First-principles data

[RPBE//r²SCAN+rVV10] (101) surface of α-cristobalite SiO₂ with 4.9 Q³ silanols per nm², reaction La-O-H* + AlMe3 → La-O-AlMe2* + CH4 (next cycle's ligand exchange; following O-H* + LaCp3 → O-La(C5H5)2* + CpH and then O-La(C5H5)2* + H2O → O-La(C5H5)(OH)* + CpH and then O-La(C5H5)(OH)* + H2O → O-La(OH)2* + CpH; the grafted La is bonded to two O and two OH of the surface), 1.63 nm² cell (remark: r2SCAN+rVV10 missed its lab check on barriers; the starting surface has a lower form): activation energy from the adsorbed state = 0.64 eV, transition state energy ETS referenced to the non-interacting reactants = -0.06 eV, Ea,rev (from adsorbed products) = 1.19 eV